{"compound": "TcNiPdSe6", "space_group": "P312", "method": "r²SCAN", "remark": "doubtful: a missing or small moment may come from starting with too little spin, or none", "density of states within about 0.2 eV of the Fermi level [states/eV per atom]": 0.853, "largest spin moment on one atom [μB]": 0.000}
{"compound": "tetragonal ZnRhV", "space_group": "#129", "method": "HSE06", "remark": "doubtful: the average over energy may be far from the value at the Fermi level itself, and can even change the other way", "density of states within about 0.2 eV of the Fermi level [states/eV per atom]": 0.305}
{"compound": "cubic Zn2Pd", "space_group": "#225", "system": "on the lattice of PdAl2", "method": "HSE06", "density of states within about 0.2 eV of the Fermi level [states/eV per atom]": 0.267, "mean Fermi velocity [10⁵ m/s]": 12.71}
{"compound": "MgY2Cu", "space_group": "P4/mmm", "system": "on the lattice of MgY2Ag", "method": "LAK", "density of states within about 0.2 eV of the Fermi level [states/eV per atom]": 0.836, "mean Fermi velocity [10⁵ m/s]": 3.906}
{"compound": "tetragonal Zr2Hf2O", "space_group": "#123", "method": "LDA", "density of states within about 0.2 eV of the Fermi level [states/eV per atom]": 0.729}
{"compound": "MnPtNi4", "space_group": "Cmmm", "system": "+1.5% uniaxial strain along [100]", "method": "HSE12s", "density of states within about 0.2 eV of the Fermi level [states/eV per atom]": 0.237, "spin polarisation near the Fermi level [%]": -27.34, "largest spin moment on one atom [μB]": 4.468, "energy relative to the unstrained cell [meV/atom]": 0.992, "uniaxial stress, positive in tension [GPa]": 1.641}
{"compound": "cubic NiPdTiSi", "space_group": "#216", "method": "OFR2", "density of states within about 0.2 eV of the Fermi level [states/eV per atom]": 0.612, "mean Fermi velocity [10⁵ m/s]": 3.249}
{"compound": "SrZn", "space_group": "R-3m", "method": "BEEF-vdW", "density of states within about 0.2 eV of the Fermi level [states/eV per atom]": 0.919, "mean Fermi velocity [10⁵ m/s]": 3.808}
{"compound": "Co2Si", "space_group": "P-62m", "method": "LDA", "density of states within about 0.2 eV of the Fermi level [states/eV per atom]": 1.112, "spin polarisation near the Fermi level [%]": -43.39, "largest spin moment on one atom [μB]": 0.868}
{"compound": "monoclinic ordered In0.5Al0.5Sb", "space_group": "#10", "method": "mBEEF", "density of states within about 0.2 eV of the Fermi level [states/eV per atom]": 0.489, "mean Fermi velocity [10⁵ m/s]": 8.300}
{"compound": "Ti3Ag", "space_group": "Pm-3n", "system": "-3% biaxial strain in the (001) plane, other dimensions held", "method": "PBEsol", "density of states within about 0.2 eV of the Fermi level [states/eV per atom]": 1.119, "energy relative to the unstrained cell [meV/atom]": 31.39, "mean in-plane stress, positive in tension [GPa]": -11.16}
{"compound": "trigonal P2O2S", "space_group": "#164", "method": "PBEsol", "density of states within about 0.2 eV of the Fermi level [states/eV per atom]": 0.190, "elastic constant C11 [GPa]": 41.11, "elastic constant C12 [GPa]": 31.72, "elastic constant C13 [GPa]": 4.95, "elastic constant C33 [GPa]": 108.4, "elastic constant C44 [GPa]": 19.00}
{"compound": "rhombohedral CdRh3Ca2", "space_group": "#166", "method": "r²SCAN+D3(BJ)", "density of states within about 0.2 eV of the Fermi level [states/eV per atom]": 0.780}
{"compound": "rhombohedral ZnRh2Sr", "space_group": "#166", "method": "optPBE-vdW", "density of states within about 0.2 eV of the Fermi level [states/eV per atom]": 0.833, "mean Fermi velocity [10⁵ m/s]": 2.005, "shear modulus (Hill average) [GPa]": 28.62, "Young's modulus (Hill average) [GPa]": 75.77, "elastic constant C11 [GPa]": 185.0, "elastic constant C12 [GPa]": 75.80}
{"compound": "rhombohedral ZnCuSr2", "space_group": "#160", "system": "+2.4% uniaxial strain along [11-20]", "method": "r²SCAN+SOC", "density of states within about 0.2 eV of the Fermi level [states/eV per atom]": 0.674, "mean Fermi velocity [10⁵ m/s]": 5.140}
{"compound": "B20 NiSi", "space_group": "P213", "system": "+1.2% uniaxial strain along [111]", "method": "LDA", "density of states within about 0.2 eV of the Fermi level [states/eV per atom]": 0.333, "energy relative to the unstrained cell [meV/atom]": 1.078, "uniaxial stress, positive in tension [GPa]": 2.436}
{"compound": "tetragonal Sn2Ru2LaCa", "space_group": "#99", "method": "r²SCAN", "density of states within about 0.2 eV of the Fermi level [states/eV per atom]": 0.571, "Drude plasma energy (mean over directions) [eV]": 2.395, "Drude plasma energy (in the basal plane) [eV]": 2.571, "Drude plasma energy (along c) [eV]": 1.999, "resistivity times mean free path, ρλ (mean over directions) [10⁻¹⁶ Ω m²]": 26.62, "resistivity times mean free path, ρλ (in the basal plane) [10⁻¹⁶ Ω m²]": 23.52}
{"compound": "tetragonal NiPt2Mo", "space_group": "#123", "method": "LDA+SOC", "density of states within about 0.2 eV of the Fermi level [states/eV per atom]": 1.083}
{"compound": "cubic InNb6Ta", "space_group": "#200", "method": "SOGGA11", "density of states within about 0.2 eV of the Fermi level [states/eV per atom]": 0.981}
{"compound": "NiCu2Sn4", "space_group": "C2/m", "system": "+2% uniaxial strain along [001], other dimensions held", "method": "LDA", "density of states within about 0.2 eV of the Fermi level [states/eV per atom]": 0.355, "energy relative to the unstrained cell [meV/atom]": 3.614, "uniaxial stress, positive in tension [GPa]": 2.948}
{"compound": "hexagonal Al3AuY3Si2", "space_group": "#189", "method": "PBEsol", "density of states within about 0.2 eV of the Fermi level [states/eV per atom]": 0.507, "shear modulus (Hill average) [GPa]": 53.87, "Young's modulus (Hill average) [GPa]": 136.1, "elastic constant C11 [GPa]": 142.3, "elastic constant C12 [GPa]": 72.65, "elastic constant C13 [GPa]": 63.57}
{"compound": "rhombohedral ordered ZnS0.4Se0.6", "space_group": "#166", "method": "r²SCAN", "density of states within about 0.2 eV of the Fermi level [states/eV per atom]": 0.160}
{"compound": "orthorhombic RuLa2P", "space_group": "#38", "method": "LDA", "density of states within about 0.2 eV of the Fermi level [states/eV per atom]": 0.817, "mean Fermi velocity [10⁵ m/s]": 2.908}
{"compound": "hexagonal Cu3Zr", "space_group": "#194", "method": "HSE06", "density of states within about 0.2 eV of the Fermi level [states/eV per atom]": 0.655}
{"compound": "tetragonal Rh2BaGeAs", "space_group": "#107", "system": "+3% biaxial strain in the (001) plane, other dimensions held", "method": "HSE06", "density of states within about 0.2 eV of the Fermi level [states/eV per atom]": 0.398, "energy relative to the unstrained cell [meV/atom]": 23.49, "mean in-plane stress, positive in tension [GPa]": 5.560}
{"compound": "rhombohedral SnAu5", "space_group": "#155", "system": "at 20 GPa", "method": "HISS", "density of states within about 0.2 eV of the Fermi level [states/eV per atom]": 0.182}
{"compound": "orthorhombic SnY", "space_group": "#63", "method": "optB88-vdW+SOC", "density of states within about 0.2 eV of the Fermi level [states/eV per atom]": 0.581}
{"compound": "monoclinic SnCo", "space_group": "#11", "system": "on the lattice of AuSn", "method": "AM05", "density of states within about 0.2 eV of the Fermi level [states/eV per atom]": 1.187, "mean Fermi velocity [10⁵ m/s]": 2.621, "spin polarisation near the Fermi level [%]": -58.07, "largest spin moment on one atom [μB]": 1.539}
{"compound": "cubic Ag4AlCa", "space_group": "#216", "method": "r²SCAN-L", "density of states within about 0.2 eV of the Fermi level [states/eV per atom]": 0.444}
{"compound": "tetragonal CuPt2Y", "space_group": "#123", "system": "on the lattice of YPt2Pd", "method": "LDA", "density of states within about 0.2 eV of the Fermi level [states/eV per atom]": 0.189, "mean Fermi velocity [10⁵ m/s]": 6.937}
{"compound": "tetragonal AgO", "space_group": "#131", "method": "PBEsol", "density of states within about 0.2 eV of the Fermi level [states/eV per atom]": 0.439, "mean Fermi velocity [10⁵ m/s]": 3.603, "Drude plasma energy (mean over directions) [eV]": 3.408, "Drude plasma energy (in the basal plane) [eV]": 3.019, "Drude plasma energy (along c) [eV]": 4.075, "resistivity times mean free path, ρλ (mean over directions) [10⁻¹⁶ Ω m²]": 16.95}
{"compound": "Ca2AgCuAs2", "space_group": "P-6m2", "system": "on the lattice of Sr2AgCuAs2", "method": "r²SCAN", "density of states within about 0.2 eV of the Fermi level [states/eV per atom]": 0.022}